Relaxed structures from a DFT study of one H atom on free-standing graphene with a divacancy whose 4 rim atoms are replaced by O

They can include metastable forms, forms that only their symmetry keeps from distorting, and reference structures, such as a clean host or a free molecule. Many lattices were held, and may come from another functional. Learned potentials proposed many of the starting structures, and made any amorphous part.

A sheet (66 C, 1 H and 4 O atoms, net moment 1 μB), relaxed in r2SCAN+rVV10:
71
Lattice="14.7365 0 0 -7.3683 12.7622 0 0 0 14" pbc="T T F"
O -0.57 1.832 6.123
O 1.86 0.41 6.267
C 4.277 0.372 6.332
C 1.845 1.79 6.304
C 4.301 1.792 6.346
C 0.621 2.482 6.303
C 3.067 2.498 6.347
C -3.127 10.313 6.349
C -0.64 10.289 6.348
C -1.879 11.001 6.343
C -1.859 12.416 6.345
C -4.323 12.465 6.317
C 9.222 0.344 6.39
C 6.747 0.354 6.36
C 6.765 1.772 6.374
C 9.244 1.758 6.41
C 5.531 2.484 6.371
C 8.003 2.474 6.4
C 0.629 3.895 6.395
C 3.071 3.909 6.383
C 5.534 3.904 6.392
C 7.999 3.888 6.419
C -0.614 4.618 6.402
C 1.844 4.611 6.405
C 4.306 4.612 6.396
C 6.765 4.603 6.411
C 9.236 4.588 6.441
C -3.066 6.028 6.394
C -0.619 6.038 6.362
C 1.838 6.034 6.397
C 4.3 6.025 6.409
C 6.754 6.019 6.421
C 9.219 6.018 6.423
C -1.849 6.748 6.368
C 0.609 6.745 6.366
C 3.064 6.735 6.4
C 5.528 6.727 6.417
C 7.984 6.732 6.422
C 10.435 6.74 6.397
C 5.518 8.148 6.421
C 7.966 8.143 6.419
C -4.314 8.166 6.381
C -1.861 8.175 6.357
C 0.602 8.159 6.361
C 3.059 8.151 6.395
C -3.098 8.891 6.361
C -0.633 8.873 6.35
C 1.832 8.858 6.378
C 4.294 8.854 6.413
C 6.736 8.861 6.426
C 9.185 8.874 6.399
C -5.588 10.277 6.392
C 1.834 10.277 6.38
C 4.3 10.266 6.43
C 6.739 10.277 6.443
C -4.389 11.042 6.35
C 0.598 10.991 6.361
C 3.062 10.971 6.406
O 7.94 10.953 6.439
C 0.611 12.404 6.367
C 3.076 12.386 6.409
C 11.682 0.309 6.474
C 11.733 1.7 6.512
C 10.494 2.439 6.464
C -1.817 3.92 6.493
C 10.464 3.872 6.474
C 11.693 4.601 6.455
C 5.521 10.98 6.468
O 5.502 12.357 6.54
C 13.017 2.448 6.796
H 13.238 2.339 7.877

A sheet (66 C, 1 H and 4 O atoms, net moment 1 μB), relaxed in r2SCAN+rVV10:
71
Lattice="14.7365 0 0 -7.3683 12.7622 0 0 0 14" pbc="T T F"
O 5.477 12.343 6.12
C 11.689 0.298 6.302
O 1.855 0.402 6.336
C 11.745 1.724 6.27
O -0.582 1.809 6.273
C 1.838 1.784 6.317
C 4.296 1.794 6.343
C 0.624 2.485 6.292
C 3.064 2.495 6.325
C 5.525 2.487 6.346
C 7.997 2.476 6.345
C 10.486 2.453 6.304
C 12.949 2.485 6.26
C -1.822 3.885 6.269
C 0.626 3.902 6.289
C 3.07 3.91 6.317
C 5.529 3.904 6.336
C 7.993 3.894 6.326
C 10.462 3.876 6.295
C -0.598 4.616 6.28
C 1.847 4.615 6.303
C 4.303 4.613 6.329
C 6.76 4.61 6.331
C 9.223 4.596 6.312
C 11.676 4.595 6.279
C -3.069 6.021 6.292
C -0.614 6.027 6.292
C 1.837 6.033 6.309
C 4.295 6.029 6.339
C 6.754 6.021 6.339
C 9.215 6.016 6.316
C -1.849 6.743 6.298
C 0.611 6.741 6.307
C 3.067 6.737 6.331
C 7.982 6.733 6.335
C 10.438 6.736 6.31
C -4.305 8.159 6.33
C -1.857 8.163 6.319
C 0.602 8.156 6.328
C -3.094 8.883 6.335
C -0.626 8.869 6.332
C 4.276 0.368 6.356
C 6.752 0.356 6.376
C 9.225 0.351 6.407
C 6.763 1.774 6.36
C 9.24 1.763 6.352
C 5.524 6.74 6.36
C 5.513 8.146 6.409
C 7.972 8.141 6.357
C 3.059 8.153 6.359
C 1.832 8.86 6.354
C 4.288 8.86 6.429
C 6.745 8.873 6.4
C 9.192 8.869 6.361
C -5.574 10.268 6.403
C -3.118 10.309 6.355
C -0.631 10.286 6.353
C 1.833 10.274 6.376
C -4.378 11.038 6.374
C -1.874 11 6.359
C 0.603 10.989 6.373
C 3.076 10.963 6.437
C -1.857 12.412 6.366
C 0.617 12.41 6.396
C 3.093 12.399 6.424
C -4.319 12.461 6.359
C 4.276 10.26 6.514
C 6.764 10.254 6.468
O 7.955 10.937 6.498
C 5.528 11.051 6.8
H 5.563 11.311 7.88

A sheet (66 C, 1 H and 4 O atoms, net moment 1 μB), relaxed in r2SCAN+rVV10:
71
Lattice="14.7365 0 0 -7.3683 12.7622 0 0 0 14" pbc="T T F"
C 11.687 0.301 5.906
O 1.855 0.405 5.901
C 4.274 0.367 5.909
C 6.749 0.354 5.911
C 9.223 0.351 5.91
C 11.749 1.724 5.907
O -0.579 1.81 5.901
C 1.838 1.787 5.907
C 4.296 1.794 5.91
C 6.763 1.773 5.912
C 9.241 1.762 5.91
C 0.626 2.487 5.907
C 3.065 2.496 5.911
C 5.525 2.485 5.912
C 7.997 2.476 5.912
C 10.488 2.453 5.909
C 12.951 2.49 5.906
C -1.821 3.886 5.909
C 0.627 3.904 5.911
C 3.071 3.91 5.913
C 5.53 3.904 5.913
C 7.993 3.893 5.912
C 10.462 3.877 5.91
C -0.597 4.619 5.91
C 1.848 4.615 5.913
C 4.304 4.611 5.914
C 6.76 4.604 5.913
C 9.222 4.598 5.911
C 11.676 4.598 5.91
C -3.07 6.024 5.911
C -0.613 6.029 5.912
C 1.839 6.034 5.914
C 4.297 6.026 5.914
C 6.752 6.02 5.913
C 9.214 6.017 5.912
C -1.848 6.745 5.912
C 0.613 6.742 5.913
C 3.068 6.736 5.914
C 5.526 6.729 5.913
C 7.979 6.734 5.912
C 10.435 6.739 5.911
C 5.517 8.147 5.912
C 7.962 8.144 5.91
C -4.31 8.164 5.91
C -1.857 8.165 5.911
C 0.605 8.158 5.913
C 3.062 8.152 5.913
C -3.096 8.885 5.91
C -0.627 8.87 5.912
C 1.835 8.859 5.913
C 4.295 8.853 5.912
C 6.739 8.859 5.91
C 9.187 8.877 5.909
C -5.585 10.273 5.906
C -3.122 10.31 5.909
C -0.631 10.287 5.911
C 1.84 10.278 5.912
C 4.3 10.267 5.91
C 6.739 10.276 5.906
C -4.384 11.039 5.907
C -1.875 11 5.91
C 0.602 10.99 5.911
C 3.069 10.969 5.91
C 5.527 10.976 5.906
O 7.945 10.953 5.9
C -1.858 12.412 5.91
C 0.616 12.408 5.911
C 3.092 12.396 5.909
O 5.51 12.358 5.9
C -4.321 12.462 5.906
H -0.003 0.004 8.1

A sheet (66 C, 1 H and 4 O atoms), relaxed in r2SCAN+rVV10:
71
Lattice="14.7365 0 0 -7.3683 12.7622 0 0 0 14" pbc="T T F"
O -0.579 1.799 6.898
O 1.855 0.41 7.032
H 14.057 0.801 7.041
C 0.688 2.491 7.032
C 12.87 2.511 7.036
C -1.827 3.894 7.039
C 0.627 3.9 7.041
C -0.603 4.616 7.029
C -0.616 6.026 7.046
C 9.216 0.347 7.081
C 11.659 0.316 7.078
C 4.279 0.364 7.071
C 6.75 0.354 7.081
C 11.715 1.722 7.063
C 1.871 1.776 7.051
C 4.312 1.788 7.079
C 6.765 1.77 7.085
C 9.229 1.76 7.083
C 3.086 2.498 7.077
C 5.531 2.482 7.085
C 7.993 2.477 7.087
C 10.463 2.458 7.076
C 3.075 3.907 7.081
C 5.533 3.903 7.089
C 7.994 3.891 7.087
C 10.455 3.881 7.074
C 1.847 4.611 7.068
C 4.307 4.614 7.088
C 6.76 4.606 7.089
C 9.219 4.599 7.081
C 11.67 4.605 7.064
C -3.07 6.028 7.064
C 1.84 6.035 7.071
C 4.301 6.027 7.087
C 6.753 6.021 7.088
C 9.215 6.018 7.08
C -1.85 6.745 7.056
C 0.611 6.742 7.06
C 3.066 6.739 7.081
C 5.526 6.729 7.088
C 7.98 6.736 7.084
C 10.432 6.739 7.072
C 7.968 8.141 7.082
C -4.311 8.164 7.07
C -1.856 8.165 7.063
C 0.604 8.156 7.068
C 3.062 8.154 7.082
C 5.521 8.151 7.087
C -3.096 8.884 7.067
C -0.631 8.869 7.066
C 1.833 8.858 7.078
C 4.297 8.862 7.086
C 6.74 8.856 7.085
C 9.187 8.876 7.075
C -5.576 10.27 7.072
C -3.12 10.307 7.067
C -0.633 10.284 7.071
C 1.839 10.279 7.082
C 4.305 10.274 7.088
C 6.746 10.273 7.085
C -4.381 11.035 7.065
C -1.875 10.998 7.07
C 0.599 10.988 7.078
C 3.063 10.971 7.087
C 5.54 10.972 7.09
O 7.941 10.959 7.083
C -4.306 12.45 7.058
C -1.854 12.409 7.076
C 0.612 12.402 7.081
C 3.082 12.391 7.083
O 5.535 12.382 7.102
